DFT results

We ran DD-PBE0 on Ag2SiS3 (P21/c) and found that its calculated largest gap near EF is 2.715 eV and its calculated occupied-unoccupied gap is 2.715 eV.